Task: estimate the SevenNet-0 (machine-learned potential) result for HfIrAu in Cmcm, #63.
Answer: atomic volume 18.0 Å³ per atom

Q: What does PBEsol give for Ag2MnSiSe4 in I-4, #82 (using the Na2MnSiSe4 cell parameters) (remark: doubtful: it relaxed to a cell whose proportions differ from the given one's by over 8%)?
A: The magnetic moment is 0.00 μB/atom.

Task: estimate the PBEsol result for Cu2SnSb in P-6m2.
Answer: formation enthalpy -0.05 eV per atom

Q: What does LDA (VWN) give for Y4SnSbS2 in P2/m, #10?
A: The DOS within ~0.2 eV of EF is 0.352 states/eV per atom.

Q: What does MACE-MPA-0 (machine-learned potential) give for SrCaFeH6 in F-43m, #216?
A: The speed of sound (longitudinal, polycrystalline) is 5.440 km s⁻¹, the speed of sound (shear waves, polycrystal) is 3.102 km s⁻¹ and the θD from elastic constants is 469.1 K.

Task: estimate the r2SCAN+D3(BJ) result for AuInBrI3 in P1, #1 (using the AuGaBrI3 cell parameters) (remark: doubtful: this method may have relaxed the cell to another structure than the given one).
Answer: theoretical energy gap 2.11 eV

Q: What does PBEsol give for CrNi2 in Fmmm, #69?
A: The DOS within ~0.4 eV of EF is 1.069 states/eV per atom, the max. atomic spin moment ms is 1.254 μB, the MCA energy (positive for easy-axis anisotropy) is -0.012 meV per atom, the E_MCA/V (easy axis positive) is -0.184 MJ/m³ and the M_orb for the most magnetic atomic species is -0.007 μB.

Task: estimate the LDA result for Pd2CuSn in P4/mmm.
Answer: DOS within ~0.2 eV of EF 0.411 states/eV per atom and mean Fermi velocity ⟨vF⟩ 6.666 10⁵ m/s

Q: What does r2SCAN+rVV10 give for IrCo3 in Pm-3m, #221 (using the IrPd3 cell parameters) (remark: doubtful)?
A: The DOS within ~0.2 eV of EF is 0.845 states/eV per atom.

Task: estimate the rMS-RPBEl result for SnGeSe2 in P21/c (remark: doubtful: it includes the strain energy of another functional's geometry).
Answer: formation enthalpy -0.22 eV per atom

Task: estimate the r2SCAN result for Ta8Nb2MoW in I4/mmm, #139.
Answer: atomic volume 17.6 Å³ per atom

Task: estimate the PBEsol result for Mg2MnSe3 in Imm2, #44 (2 GPa).
Answer: max. atomic spin moment ms 4.217 μB, MCA energy (positive for easy-axis anisotropy) -0.014 meV per atom, E_MCA/V (easy axis positive) -0.088 MJ/m³ and M_orb for the most magnetic atomic species 0.011 μB